NbS2, sheet, +2% uniaxial strain in its plane, at right angles to a shortest lattice vector by DFT (PBEsol) -> density of states within about 0.2 eV of the Fermi energy 0.609 states/eV per atom, elastic strain energy 2.849 meV per atom, in-plane uniaxial stress (+ tensile, − compressive) 1.651 N/m
PtSn4-type IrSn₄ by r2SCAN meta-GGA -> density of states within about 0.2 eV of the Fermi energy 0.358 states/eV per atom
PtMoS₄ (C2/m) by r2SCAN+rVV10 -> density of states within about 0.2 eV of the Fermi energy 0.503 states/eV per atom
ordered Ti₀.₇₅Hf₀.₂₅C (Cmmm), -3% biaxial strain in the (001) plane by TM -> density of states within about 0.2 eV of the Fermi energy 0.144 states/eV per atom, elastic strain energy 36.55 meV per atom, mean biaxial stress (tension positive) -19.06 GPa
Mg2Al (P21/m) by LDA (VWN) -> density of states within about 0.2 eV of the Fermi energy 0.448 states/eV per atom
PrCuO₃ (R3̄c) by SOGGA -> density of states within about 0.2 eV of the Fermi energy 1.596 states/eV per atom, spin polarization around the Fermi energy 75.36 %, max. atomic spin moment m_s 1.495 μ_B
HfW₂Si₂C₅ (R3m) by r2SCAN meta-GGA (remark: doubtful: the average over energy may be far from the value at the Fermi level itself, and can even change the other way) -> density of states within about 0.2 eV of the Fermi energy 0.317 states/eV per atom
ordered Ta₀.₅Nb₀.₅W (Fm3̄m) by HSE06 hybrid DFT -> density of states within about 0.2 eV of the Fermi energy 0.610 states/eV per atom, avg. Fermi velocity v_F 8.052 10⁵ m/s
ScNiO₃ (R3c) by MGGAC -> density of states within about 0.2 eV of the Fermi energy 0.139 states/eV per atom, spin polarization around the Fermi energy 100 %, max. atomic spin moment m_s 1.046 μ_B
L12 VRh₃, +0.8% biaxial strain in the (001) plane by MS-PBEl (remark: doubtful: the average over energy may be far from the value at the Fermi level itself, and can even change the other way) -> density of states within about 0.2 eV of the Fermi energy 0.516 states/eV per atom
HfWMn₄ (F4̄3m), +1.5% uniaxial strain along [111] by r2SCAN meta-GGA (remark: doubtful: the average over energy may be far from the value at the Fermi level itself, and can even change the other way) -> density of states within about 0.2 eV of the Fermi energy 1.464 states/eV per atom
K₂VFCl₄ (P4/mmm) by DFT (PBEsol) -> density of states within about 0.2 eV of the Fermi energy 0.526 states/eV per atom, spin polarization around the Fermi energy 100 %, max. atomic spin moment m_s 1.771 μ_B
Zr₃In₂Ga (P4/mmm) by GAM -> density of states within about 0.2 eV of the Fermi energy 0.792 states/eV per atom
MgCdHg2Se4 (P4mm), on the lattice of MgCdHg2S4 by r2SCAN meta-GGA -> density of states within about 0.2 eV of the Fermi energy 0.286 states/eV per atom
InAl₂B₂BiSb₄ (Imm2), +0.75% shear strain between [001] and [100] by r2SCAN meta-GGA -> density of states within about 0.2 eV of the Fermi energy 0.066 states/eV per atom, elastic strain energy 0.190 meV per atom, shear stress 0.319 GPa
ordered InP₀.₅As₀.₅ (P4/mmm) by HSE06 hybrid DFT -> density of states within about 0.2 eV of the Fermi energy 0.437 states/eV per atom, avg. Fermi velocity v_F 7.747 10⁵ m/s